First-principles data

| compound | system | theory | remark | absolute IR intensity A per cell (E-field perpendicular to the surface) [km/mol] |
|---|---|---|---|---|
| α-cristobalite SiO₂(101) surface with 4.9 single silanol groups per nm² | band of the umbrella of CH3 bonded to C (one mode per cell) at the reacting site after the step Hf-O-H* + ZnEt2 → Hf-O-ZnEt* + C2H6 (earlier: HfCl4 binds at O-H and loses Cl as HCl, then H2O replaces the grafted group's Cl with OH, releasing HCl (three times)), simulation cell of 1.6 nm² | DFT-PBEsol | not checked against measurements; another conformer than in r2SCAN+rVV10; the product may have lower forms | 2.6 |
| otherwise H-terminated Si(110) | band of the bend of SiH bonded to Ge and two Si (2 modes per cell) at the reacting site after the step Br* + H* → HBr(g) (at two bonded surface atoms (Ge-Br and Ge-H)), simulation cell of 1.3 nm² | DFT-PBEsol | not checked against measurements; the product may have lower forms | 1.1 |
| NH₂/NH-terminated β-Si₃N₄(0001) (6.0 NH₂ nm⁻², 6.0 NH nm⁻²) | band of the rock of NH2 bonded to Si (one mode per cell) at the reacting site after the step N-H* + SiMe3Cl → N-SiMe3* + HCl, simulation cell of 1.5 nm² | r2SCAN+rVV10 | not checked against measurements; the product may have lower forms | 2.6 |
| zinc-blende ZnS(110), with one H2S for each top Zn, a third of them split into SH and H | band of the rock of SH2 bonded to Zn (mixed with the wag of SH2 bonded to Zn; 3 modes per cell) at the reacting site before the step S-H* + SiMe3(NMe2) → S-SiMe3* + HNMe2, 1.2 nm² cell | r2SCAN+rVV10 | not checked against measurements | 3.3 |